Calculated properties

| Formula | Symmetry | Case | Method | Work function [eV] |
|---|---|---|---|---|
| Sc2Cu2Sn | P4/mbm, tetragonal | (1 0 0) slab, 7.1 Å film | LDA | 3.78 |